| Compound | Space group | Functional | Remark | Result |
|---|---|---|---|---|
| scandium lead oxide (Sc4Pb2O) | I4/mmm | GGA-PBEsol | - | E_form -1.23 eV/atom |
| BaH2(001) (Pnma) with an InSe(0001) (P63/mmc) overlayer | - | r2SCAN+rVV10 with HSE06 band edges | - | VBO (InSe relative to BaH2) -0.520 eV; CBO (InSe relative to BaH2) -3.28 eV |
| Cu(111) (Fm-3m) on top of BaB2Se6(001) (Cmce), lattice match 2 | - | r2SCAN+rVV10 | - | minimum interfacial distance 2.36 Å; interfacial dipole shift 0.488 eV |
| Al(100) (Fm-3m) on top of Y3Al5O12(100) (Ia-3d) | - | r2SCAN+rVV10 | - | minimum interfacial distance 1.74 Å; interfacial dipole shift 1.35 eV |
| In0.75Ga0.25P/In0.625Ga0.375As on InP(110) | - | HSE06 with spin–orbit coupling | - | CBO (In0.625Ga0.375As relative to In0.75Ga0.25P) -0.292 eV; VBO (In0.75Ga0.25P relative to In0.625Ga0.375As) -0.417 eV; computed bandgap of In0.75Ga0.25P 1.26 eV; computed bandgap of In0.625Ga0.375As 0.553 eV |
| Nb(110) (Im-3m) on top of TiNiSn(110) (F-43m) | - | r2SCAN+rVV10 | - | minimum interfacial distance 2.58 Å; interfacial dipole shift 0.237 eV |
| forsterite (Mg2SiO4) | Pnma | an estimate of the branch point (r2SCAN) | - | branch-point energy relative to the valence band maximum 4.16 eV |
| ZnWO4(010) (P2/c) with an Al(111) (Fm-3m) overlayer | - | r2SCAN+rVV10 with HSE06 band edges | this method failed a lab check: a barrier's change between two metals on one substrate | n-SBH 0.228 eV; p-SBH 4.12 eV |